Calculated properties

We ran r²SCAN+rVV10 on NaTe3 in P-3c1, trigonal and found that its average net Bader charge per Na atom is 0.84 e and its average net Bader charge per Te atom is -0.28 e. We ran r2SCAN on orthorhombic Cu8GeS6 and found that its average net Bader charge per Cu atom is 0.46 e, its average net Bader charge per Ge atom is 1.42 e and its average net Bader charge per S atom is -0.85 e. We ran r²SCAN+U on La4CoO8 in Cmmm, orthorhombic and found that its average net Bader charge per La atom is 2.12 e, its average net Bader charge per Co atom is 1.57 e and its average net Bader charge per O atom is -1.25 e. We ran r2SCAN on Pd4Cu3Bi in P4/mmm, tetragonal and found that its average net Bader charge per Pd atom is -0.30 e, its average net Bader charge per Cu atom is 0.22 e and its average net Bader charge per Bi atom is 0.54 e. We ran r²SCAN+rVV10 on La3GeBi in Cmcm, orthorhombic and found that its average net Bader charge per La atom is 1.20 e, its average net Bader charge per Ge atom is -1.94 e and its average net Bader charge per Bi atom is -1.66 e. We ran r2SCAN on Yb6IrO12 in R-3, rhombohedral and found that its average net Bader charge per Yb atom is 2.15 e, its average net Bader charge per Ir atom is 2.27 e and its average net Bader charge per O atom is -1.27 e. We ran r2SCAN on Fe5Rh6Cu in Cmmm, orthorhombic and found that its average net Bader charge per Fe atom is 0.71 e, its average net Bader charge per Rh atom is -0.61 e and its average net Bader charge per Cu atom is 0.12 e. We ran r²SCAN+U+rVV10 on Cs2KNiBr6 in P-3m1 and found that its average net Bader charge per Cs atom is 0.85 e, its average net Bader charge per K atom is 0.83 e, its average net Bader charge per Ni atom is 0.99 e and its average net Bader charge per Br atom is -0.59 e. We ran r²SCAN+U on Y2FeIrO7 in Imma and found that its average net Bader charge per Y atom is 2.26 e, its average net Bader charge per Fe atom is 1.96 e, its average net Bader charge per Ir atom is 2.06 e and its average net Bader charge per O atom is -1.22 e. When LuBi2O4Br in P4/mmm is calculated with r2SCAN, the average net Bader charge per Lu atom is 2.27 e, the average net Bader charge per Bi atom is 1.86 e, the average net Bader charge per O atom is -1.32 e and the average net Bader charge per Br atom is -0.72 e. We ran r²SCAN+rVV10 on Ca3LaSe4 in I4/mmm, tetragonal and found that its average net Bader charge per Ca atom is 1.46 e, its average net Bader charge per La atom is 1.67 e and its average net Bader charge per Se atom is -1.51 e. We ran r2SCAN on Pt6Cu2B in Fm-3m and found that its average net Bader charge per Pt atom is -0.26 e, its average net Bader charge per Cu atom is 0.49 e and its average net Bader charge per B atom is 0.58 e. When CaTiPt2 in P4/mmm, tetragonal is calculated with r2SCAN, the average net Bader charge per Ca atom is 1.35 e, the average net Bader charge per Ti atom is 1.64 e and the average net Bader charge per Pt atom is -1.49 e. When Tl2In3GaI6 in C2/m, monoclinic is calculated with r²SCAN+rVV10, the average net Bader charge per Tl atom is 0.57 e, the average net Bader charge per In atom is 0.63 e, the average net Bader charge per Ga atom is 0.56 e and the average net Bader charge per I atom is -0.60 e. When Y6Ir5Ag in Immm, orthorhombic is calculated with r2SCAN, the average net Bader charge per Y atom is 1.68 e, the average net Bader charge per Ir atom is -1.83 e and the average net Bader charge per Ag atom is -0.91 e. We ran r2SCAN on YbCo6Ge6 in P6/mmm, hexagonal and found that its average net Bader charge per Yb atom is 1.35 e, its average net Bader charge per Co atom is -0.10 e and its average net Bader charge per Ge atom is -0.13 e.